Computed values

DFT-r2SCAN predicts that RhBiSb (P21/c, monoclinic) has a principal component of the electric field gradient at the rhodium site of 5.00 ×10²¹ V/m², a quadrupole asymmetry parameter for rhodium of 0.79, a principal component of the electric field gradient at the bismuth site of 24.8 ×10²¹ V/m², a quadrupole asymmetry parameter for bismuth of 0.93, a magnitude of the Bi quadrupole coupling constant of 253 MHz and a highest zero-field quadrupole resonance frequency of the Bi nuclei of 39.0 MHz. r²SCAN+rVV10 predicts that KBiZn2Cl8 (R-3, rhombohedral) has a theoretical minimum direct energy gap of 3.87 eV and a theoretical band gap with SOC of 2.70 eV. DFT-r2SCAN predicts that Hf4Rh3Cu (I4/mmm) has a Drude plasma energy ħΩ_p of 4.67 eV, an rms electron group velocity at E_F of 4.53 ×10⁵ m/s, a ρ_0 × λ of 11.0 ×10⁻¹⁶ Ω m², a lowest Drude plasma frequency of 4.25 eV, a largest principal value of ω_p of 4.86 eV and an electrical resistivity times electron mean free path (ρ·λ) for transport along the best axis of 10.1 ×10⁻¹⁶ Ω m². DFT-HSE06 gives Bi3TeBr7 (P3m1, trigonal) a theoretical minimum direct energy gap of 3.05 eV, a theoretical band gap with SOC of 1.84 eV and a theoretical lowest direct energy gap with spin–orbit effects of 2.13 eV. DFT-r2SCAN predicts that NaFeIO6 (P312, trigonal) has a principal component of the electric field gradient at the sodium site of -0.55 ×10²¹ V/m², a quadrupole asymmetry parameter for sodium of 0.42, a magnitude of the Na quadrupole coupling constant of 1.39 MHz, a highest zero-field quadrupole resonance frequency of the Na nuclei of 0.716 MHz, a principal component of the electric field gradient at the iron site of -13.0 ×10²¹ V/m² and a quadrupole asymmetry parameter for iron of 0.63. r²SCAN+rVV10 predicts that Ce2TeS2 (P-3m1, trigonal) has a Ce spin moment magnitude (with SOC) of 0.98 Bohr magnetons. DFT-r2SCAN gives BaCu2O3 (Cmmm, orthorhombic) an electron effective mass m_e* along the b direction of 1.2 mₑ, an effective electron mass in the a direction of 2.1 mₑ and an electron effective mass m_e* along the c direction of 13 mₑ. DFT-r2SCAN predicts that GdZnAl (P63/mmc, hexagonal) has a net magnetization of 2.54 μ_B/atom. DFT-r2SCAN predicts that Y2Ru2Ge (C2/c, monoclinic) has a ρ × λ (worst axis) of 93.0 ×10⁻¹⁶ Ω m². r²SCAN+U+rVV10 predicts that NaTlMnCl5 (C2/c) has a number of electrons in occupied 6s states per Tl atom of 1.9, an occupied Tl 6s band centre relative to the VBM of -2.80 eV, a number of electrons in occupied 6p states per Tl atom of 0.7, a number of electrons in occupied 3d states per Mn atom of 5.1, an occupied Mn 3d band centre relative to the VBM of -3.68 eV and a number of electrons in occupied 3p states per Cl atom of 5.5. DFT-r2SCAN predicts that Y2IrPd3In2 (P3m1) has a Drude plasma energy ħΩ_p of 4.26 eV, an rms electron group velocity at E_F of 5.07 ×10⁵ m/s, a ρ_0 × λ of 15.1 ×10⁻¹⁶ Ω m², a lowest Drude plasma frequency of 3.51 eV, a largest principal value of ω_p of 4.59 eV and an electrical resistivity times electron mean free path (ρ·λ) for transport along the best axis of 13.5 ×10⁻¹⁶ Ω m². DFT-r2SCAN predicts that CaNi6Cu6 (Immm, orthorhombic) has a CIELAB lightness L* of 80, an a* (CIELAB colour) of 0.00, a colour coordinate b* of 4 and a chroma C* of 4. DFT-r2SCAN gives SrRhAl6 (P4/mmm, tetragonal) a formation energy per atom of -0.46 eV/atom. DFT-r2SCAN gives Ag2Au3 (P4/m, tetragonal) a 4d-projected local density of states at the Fermi level per eV per silver atom of 0.041 and a 5d-projected local density of states at the Fermi level per eV per gold atom of 0.078. DFT-r2SCAN gives LaMg3Ag2 (C2/m) a Drude plasma energy ħΩ_p of 3.75 eV, an rms electron group velocity at E_F of 4.15 ×10⁵ m/s, a ρ_0 × λ of 15.9 ×10⁻¹⁶ Ω m², a lowest Drude plasma frequency of 3.03 eV, a largest principal value of ω_p of 4.35 eV and an electrical resistivity times electron mean free path (ρ·λ) for transport along the best axis of 12.2 ×10⁻¹⁶ Ω m². r²SCAN+rVV10 gives C12H12F8I2N2 (P21/c) a theoretical lowest direct energy gap with spin–orbit effects of 4.04 eV.